Calculated properties

With r²SCAN, we obtain for Pd4CuAu3 (space group I4/mmm) an absorption cross section per particle volume (C_abs/V) for a small sphere immersed in water, 400 to 700 nm of 20 μm²/μm³ and an absorption cross section per particle volume (C_abs/V) for a small sphere immersed in water, 700 to 1350 nm of 4.9 μm²/μm³.

Calculations on Ca3Rh (space group Cmcm) with r2SCAN+rVV10 yield an absorption cross section per particle volume (C_abs/V) for a small sphere immersed in water, 400 to 700 nm of 32 μm²/μm³ and an absorption cross section per particle volume (C_abs/V) for a small sphere immersed in water, 700 to 1350 nm of 7.2 μm²/μm³.

With r²SCAN, we obtain for Ti2Ni2PdPtAl2 (space group P-4m2) an absorption cross section per particle volume (C_abs/V) for a small sphere immersed in water, 400 to 700 nm of 12 μm²/μm³ and an absorption cross section per particle volume (C_abs/V) for a small sphere immersed in water, 700 to 1350 nm of 7.5 μm²/μm³.

With r²SCAN, we obtain for SrY2Ag2Al7 (space group R-3m) an absorption cross section per particle volume (C_abs/V) for a small sphere immersed in water, 400 to 700 nm of 13 μm²/μm³ and an absorption cross section per particle volume (C_abs/V) for a small sphere immersed in water, 700 to 1350 nm of 4.6 μm²/μm³.

With r²SCAN, we obtain for Ba2IrAuGe (space group P4/nmm) an absorption cross section per particle volume (C_abs/V) for a small sphere immersed in water, 400 to 700 nm of 24 μm²/μm³ and an absorption cross section per particle volume (C_abs/V) for a small sphere immersed in water, 700 to 1350 nm of 9.5 μm²/μm³.

Calculations on WPt6Ag (space group P4/mmm) with r²SCAN yield an absorption cross section per particle volume (C_abs/V) for a small sphere immersed in water, 400 to 700 nm of 8.1 μm²/μm³ and an absorption cross section per particle volume (C_abs/V) for a small sphere immersed in water, 700 to 1350 nm of 2.5 μm²/μm³.

With r²SCAN, we obtain for Ta4Mn5Al (space group P4/mmm) an absorption cross section per particle volume (C_abs/V) for a small sphere immersed in water, 400 to 700 nm of 9.2 μm²/μm³ and an absorption cross section per particle volume (C_abs/V) for a small sphere immersed in water, 700 to 1350 nm of 3.5 μm²/μm³.

With r²SCAN, we obtain for ScTa4Mn5 (space group P4/mmm) an absorption cross section per particle volume (C_abs/V) for a small sphere immersed in water, 400 to 700 nm of 9.9 μm²/μm³ and an absorption cross section per particle volume (C_abs/V) for a small sphere immersed in water, 700 to 1350 nm of 4.2 μm²/μm³.

Calculations on YCuGe3 (space group P2/m) with r²SCAN yield an absorption cross section per particle volume (C_abs/V) for a small sphere immersed in water, 400 to 700 nm of 12 μm²/μm³ and an absorption cross section per particle volume (C_abs/V) for a small sphere immersed in water, 700 to 1350 nm of 3.8 μm²/μm³.

With r²SCAN, we obtain for Ti4IrZn (space group P4/mmm) an absorption cross section per particle volume (C_abs/V) for a small sphere immersed in water, 400 to 700 nm of 13 μm²/μm³ and an absorption cross section per particle volume (C_abs/V) for a small sphere immersed in water, 700 to 1350 nm of 3.6 μm²/μm³.

With r²SCAN, we obtain for Y2MgIr4Sn3 (space group P-4m2) an absorption cross section per particle volume (C_abs/V) for a small sphere immersed in water, 400 to 700 nm of 17 μm²/μm³ and an absorption cross section per particle volume (C_abs/V) for a small sphere immersed in water, 700 to 1350 nm of 6.7 μm²/μm³.

With r²SCAN, we obtain for ScCoNi2Ga4 (space group R-3m) an absorption cross section per particle volume (C_abs/V) for a small sphere immersed in water, 400 to 700 nm of 18 μm²/μm³ and an absorption cross section per particle volume (C_abs/V) for a small sphere immersed in water, 700 to 1350 nm of 6.4 μm²/μm³.